DFT results

Ni6InSb [P4/mmm] by OFR2 (remark: doubtful: the average over energy may be far from the value at the Fermi level itself, and can even change the other way) -> density of states within about 0.4 eV of the Fermi level 0.849 states/eV per atom
Hf5TiN6 [R32, No. 155], neutral vacancy on the Hf sublattice (site 2 of 2), supercell size: 48 atoms by r²SCAN -> density of states within about 0.4 eV of the Fermi level 0.273 states/eV per atom
Co2PdNi5 [R3m, No. 160], Pt-on-Ni substitution (site 2 of 5), doped with 5% platinum by r²SCAN -> density of states within about 0.4 eV of the Fermi level 1.062 states/eV per atom, spin polarisation near the Fermi level -73.00 %, net spin moment of the cell 30.48 μB, largest spin moment on one atom 1.981 μB
FeRh6Pt [P4/mmm, No. 123], Os-on-Fe substitution, substituted fraction x = 1/4 by GGA-PBEsol -> density of states within about 0.4 eV of the Fermi level 1.250 states/eV per atom, spin polarisation near the Fermi level 1.60 %, net spin moment of the cell 2.761 μB, largest spin moment on one atom 2.818 μB
PdCoO2 delafossite, Lu-on-Pd substitution, substituted fraction x = 1/7 by TM -> density of states within about 0.4 eV of the Fermi level 0.231 states/eV per atom
Y6P5Bi [C2/m, No. 12] by vdW-DF3-opt2 -> density of states within about 0.4 eV of the Fermi level 0.153 states/eV per atom
Zr5Cu2In [I4/mmm] by r²SCAN -> density of states within about 0.4 eV of the Fermi level 0.875 states/eV per atom
Y3Au2Al3 [P-62m, No. 189], Pt-on-Au substitution, doped with 25% platinum by revTPSS -> density of states within about 0.4 eV of the Fermi level 0.649 states/eV per atom
ScZr2PdCu2Al3 [Amm2, No. 38] by HSEsol -> density of states within about 0.4 eV of the Fermi level 0.498 states/eV per atom
MgScPt [P31m], Pd substituting for Pt (next to 6 Mg and 3 Sc), 1 in 18 by r2SCAN+SOC -> density of states within about 0.4 eV of the Fermi level 0.696 states/eV per atom
YTi2Rh2 [I4/mmm], neutral Rh vacancy, 25-atom cell by r2SCAN+D3(BJ)+SOC -> density of states within about 0.4 eV of the Fermi level 0.995 states/eV per atom
TiIrGe [P-62m, No. 189] by GGA-PBEsol -> density of states within about 0.4 eV of the Fermi level 0.697 states/eV per atom